First-principles data

With DFT-HSE06, we obtain for interstitial H near the interface of SiO2 on relaxed Si0.5Ge0.5(001) (1.0 Å into the amorphous SiO2 from interface 2, bonded to 1 Ge + 1 Si at charge +1, bonded to 1 Si at charge -1) (remark: one site in one model; this method missed its lab check) a thermodynamic charge transition level ε(+1/-1) referenced to the Si0.5Ge0.5 valence band maximum of 0.58 eV, a thermodynamic transition level (+1/-1), energy below the conduction band edge of Si0.5Ge0.5 of 0.35 eV, a Fermi level above the amorphous SiO2 VBM at which charge states +1 and -1 have equal formation energy of 4.84 eV and a CTL (+1/-1) depth below the a-SiO2 CBM of 2.63 eV.